Simulation summary

Calculations on F_Si defect 4.5 Å beneath the Mo/Si-terminated tetragonal MoSi2(110) surface with BEEF-vdW on rescaled rev-vdW-DF2 geometries (remark: the same calculation in rev-vdW-DF2 missed its lab check on pure metals) yield a substitution energy (F taken from gaseous HF minus ½ H2, Si returned to solid Si) of 3.49 eV.

With harmonic transition-state theory on r²SCAN+rVV10//rev-vdW-DF2, we obtain for the reaction IrF6* + Si* → IrF5* + SiF* on the Ir(111) surface (remark: the same calculation in rev-vdW-DF2 missed its lab check on barriers) a log10 of the forward rate constant in s⁻¹ (200 °C, per site at unit coverages) of 7.8, a log10 of the forward rate constant in s⁻¹ (300 °C, per site at unit coverages) of 8.7, a log10 of the forward rate constant in s⁻¹ (400 °C, per site at unit coverages) of 9.3 and a log10 of the backward rate constant in s⁻¹ (300 °C, per site at unit coverages) of -17.0.

With HISS, we obtain for O vacancy near the amorphous Al2O3/amorphous In3GaZn2O8 interface (6.6 Å into the amorphous In3GaZn2O8 from interface 2, total charge 0, reaction: the O vacancy + H2 → 2 H on its cations) (remark: one path at one site in one model; the H2 is bound to the site; an end point may not be fully relaxed; may include a change elsewhere in the stack; more than one step, with one saddle converged; not checked against measurements) an energy of the transition state relative to the neutral site alone and H2 in the gas of 2.73 eV.

Calculations on the reaction SiBr4(g) + Si2H6(g) → SiH3SiBr3(g) + SiH3Br(g) with r²SCAN-D4//ωB97X-D3(BJ) (remark: not checked against measurements) yield an activation enthalpy at 298 K (from separated reactants, singlet path) of 242.5 kJ/mol.

Calculations on gaseous [ZnMe(SMe)]2 with PBE0-D3(BJ) yield a dipole moment of 1.22 D, a HOMO energy of -6.84 eV, a calculated HOMO-LUMO gap of 5.83 eV, a zero-point energy of 392.6 kJ/mol, a standard entropy at 298 K of 542 J/(mol K) and a harmonic wavenumber of the strongest infrared band of 703 cm-1.

With CCSD(T) with measured sublimation enthalpies and rev-vdW-DF2's formation energy of the solid, we obtain for the reaction 19/3 AlI3(g) + 5 NiCl2(g) → Ni5Al3(s) + 10/3 AlCl3(g) + 19/2 I2(g) a reaction enthalpy at 298 K of -1.82 eV.

Calculations on thallium replacing aluminum at the prismatic stacking fault on the (11-20) plane in AlN (P63mc, no. 186) (1/2[1-101] shift, net charge 0 in units of the elementary charge) with r2SCAN yield a Bader charge of Tl (on the site nearest the fault plane) of 1.13 e, a distance from Tl to its nearest atom (on the site nearest the fault plane) of 2.101 Å, a Bader charge of Tl (far from the fault) of 1.14 e, a distance from Tl to its nearest atom (far from the fault) of 2.159 Å and a relaxation volume (far from the fault) of 11.4 Å³.

With DD-r²SCAN, we obtain for the Cr_{Si} defect in 4H-SiC (at the k site of Si, total magnetic moment 2 μ_B for q = 0 and 3 μ_B for q = -1) a transition level above valence band (0/-1) of 2.50 eV and a transition level below conduction band (0/-1) of 1.00 eV. When SiC (4H, P63mc) is measured, the defect level below the conduction band is 0.18 eV (for Cr, acceptor, cubic site, DLTS and radiotracer) and the defect level below the conduction band is 0.18 eV (for Cr, acceptor).

With r2SCAN, we obtain for an O atom (bonded to 2 In, 1 Ga and 1 Zn; 3.65 Å from the defect) at an O vacancy (charge 0; the missing O was bonded to 2 In, 1 Ga and 1 Zn; nearest metals In at 1.6 Å, In at 2.0 Å, Zn at 2.5 Å, Ga at 2.8 Å and Zn at 3.6 Å) in a-In–Ga–Zn–O with cation ratio In:Ga:Zn = 5:1:3 (remark: not checked against measurements; a learned potential made the glass; with the core hole its sign may differ) an initial-state O 1s binding-energy shift (relative to its element's mean in the defect-free film) of 0.21 eV and an initial-state O 1s binding-energy shift (relative to the same atom without the defect) of -0.20 eV.

Calculations on the gas-phase reaction AlEt3 + H2O → AlEt2(OH) + C2H6 with transition-state theory on ωB97M(2)//PBE0-D3(BJ) (remark: not checked against measurements; the reactants first form a complex; the barrier from the reactants' complex may be much higher) yield a log10 of the rate per molecule in s⁻¹ under 100 Pa of the co-reactant (200 °C) of 3.2, a log10 of the rate per molecule in s⁻¹ under 100 Pa of the co-reactant (300 °C) of 3.0 and a log10 of the rate per molecule in s⁻¹ under 100 Pa of the co-reactant (400 °C) of 3.0.

With PBEsol on HSE06 geometries, we obtain for the model's only Ge atom bonded to three O and one Ge in the Ge in a stack of model of the nitrided Ge(001)–GeO2 interface (remark: atoms' shifts narrowly missed their lab check; one small model of the interface) an initial-state Ge 2p binding-energy shift (relative to the mean line inside the Ge) of 0.15 eV.

Calculations on one Zn atom on free-standing pristine monolayer GaS with HSE06+rVV10 on r²SCAN+rVV10 geometries (remark: not checked against measurements) yield a barrier to pass through the sheet from where it lands of 1.93 eV.

Calculations on a surface Mo atom (bonded to O and 10 Mo, and to P of the adsorbate; 1.1 Å below the adsorbate-free surface's top heavy atom) beside intact adsorbed PH3 on Mo(110) surface with a 1/2 ML (2×1) oxygen overlayer in threefold sites (adsorbate coverage of 0.89 per nm²) with RPBE ΔSCF on r²SCAN+rVV10 geometries (remark: its lab check passed, but had no case like this) yield a core-level Mo 3d5/2 binding energy (from the Fermi level, calibrated to one measured line) of 227.89 eV and a core-level Mo 3d5/2 binding-energy shift (relative to the substrate's own line) of 0.00 eV.

Calculations on B-doped 3C-SiC (F-43m) with 3.7% of the C sites substituted (1.8×10²¹ cm⁻³) (ordered array of charge-neutral dopants, undoped r2SCAN cell parameters, dopant point group -43m) with r2SCAN (remark: not checked against measurements) yield a mean nearest-neighbor distance of B of 1.930 Å, a displacement of B from the lattice site of 0.00 Å, a magnetic moment per dopant of 0.83 μB and a mean nearest-neighbor distance of the replaced atom in the undoped host of 1.887 Å.

With LDA, we obtain for polar Pca2₁ HfO2 containing La on 6.25% of cation sites together with compensating O-site vacancies on 1.56% of O sites ((001)-oriented film at +3% biaxial strain, single Hf30La2O63 special quasirandom structure) (remark: not checked against measurements) a lattice constant a of 5.368 Å, a lattice constant b of 5.153 Å and a lattice constant c of 4.951 Å.

Calculations on the Sc_{C} defect in cubic diamond (C) (lowest-energy configuration for each charge state) with HSE06 (remark: the spin is unsure) yield a change in formation energy at a hydrostatic volume change of -1.5% (charge +1, Fermi level at the valence band top) of 559 meV, a change in formation energy at a hydrostatic volume change of +1.5% (charge +1, Fermi level at the valence band top) of -551 meV, a change in formation energy at -2% biaxial strain in the (001) plane in the most favourable orientation (charge +1, Fermi level at the valence band top) of 1351 meV, a change in formation energy at +2% biaxial strain in the (001) plane in the most favourable orientation (charge +1, Fermi level at the valence band top) of -1174 meV, a change in formation energy at -1% strain under uniaxial stress along [110] in the most favourable orientation (charge +1, Fermi level at the valence band top) of 249 meV and a change in formation energy at +1% strain under uniaxial stress along [110] in the most favourable orientation (charge +1, Fermi level at the valence band top) of -426 meV.